Cu3Mg2SbO6 (space group C2/m) / r2SCAN+rVV10 / theoretical density 5.40 g cm⁻³ / ΔE vs. competing phases -11 meV/atom / E_coh per atom 4.73 eV per atom